{"compound": "AgAs2Ca2Cu", "space_group": "P-6m2", "method": "r²SCAN", "average volume per atom [Å³ per atom]": 21.2}
{"compound": "C4CuGaN4", "space_group": "P-43m", "method": "r²SCAN+D3(BJ)-ATM", "ε∞ (isotropic average)": 2.796, "direction-averaged n(0)": 1.672, "birefringence n∥ − n⊥ relative to the optic axis": 0.000}
{"compound": "AsCuS", "space_group": "P-3m1", "system": "keeping the CuAsSe lattice", "method": "r²SCAN", "frequency of the lowest Γ-point optical mode (negative values denote imaginary frequencies) [cm^-1]": 58.87}
{"compound": "CoHf4Pd", "space_group": "P4/mmm", "method": "PBEsol", "DOS within ~0.2 eV of EF [states/eV per atom]": 0.843, "spin polarisation near the Fermi level [%]": -9.62, "largest local spin magnetic moment μ_spin [μ_B]": 0.560}
{"compound": "ε-Cu3Sn", "space_group": "Pmmn", "system": "biaxially strained by -1.2% in the (010) plane", "method": "PBEsol", "remark": "without LO-TO splitting", "highest-frequency Γ mode without LO–TO splitting [cm^-1]": 234}
{"compound": "GaIrMgTi", "space_group": "F-43m", "method": "PBEsol+DMFT", "calculated bandgap [eV]": 0.99}
{"compound": "LaO4Y", "space_group": "P1", "method": "r²SCAN", "direction-averaged hole mass mh (harmonic mean) [mₑ]": 1.456, "frequency of the highest optical mode at Γ in the computed cell [cm^-1]": 843.9, "alloy formation enthalpy from the Amm2 parent compounds LaO2 and YO2 [meV/atom]": 13.76}
{"compound": "BiInNb6", "space_group": "Pm-3", "method": "r²SCAN", "DOS within ~0.2 eV of EF [states/eV per atom]": 1.293}
{"compound": "CsVCl6", "space_group": "F-43m", "method": "r²SCAN", "remark": "doubtful: two programs disagree under PBEsol", "average volume per atom [Å³ per atom]": 32.7}
{"compound": "NV2Zr", "space_group": "P4/nmm", "method": "PBEsol", "remark": "without LO-TO splitting", "highest-frequency Γ mode without LO–TO splitting [cm^-1]": 544}
{"compound": "WAl5", "space_group": "R32", "system": "+2.4% uniaxial strain along [1-100]", "method": "PBEsol", "average volume per atom [Å³ per atom]": 15.4}
{"compound": "CsCdAs", "space_group": "P4/nmm", "method": "PBEsol", "elastic constant C33 [GPa]": 23.37, "elastic constant C44 [GPa]": 10.23, "ν (Hill average)": 0.221, "longitudinal sound velocity vl (polycrystalline) [km/s]": 2.606, "polycrystalline shear wave velocity [km/s]": 1.559, "Debye characteristic temperature from elastic data [K]": 164.3}
{"compound": "half-Heusler NbRuSb", "method": "r²SCAN", "calculated Eg^dir [eV]": 1.763}
{"compound": "CdZn5O6", "space_group": "P31m", "method": "r²SCAN", "enthalpy of formation [eV per atom]": -1.55}
{"compound": "GaIn4P3Sb2", "space_group": "R3m", "system": "biaxially strained by +1.6% in the (11-20) plane", "method": "BLYP+D3", "average volume per atom [Å³ per atom]": 30.5}
{"compound": "Pd2SbSr", "space_group": "R-3m", "method": "HSE06", "remark": "without LO-TO splitting", "highest-frequency Γ mode without LO–TO splitting [cm^-1]": 179}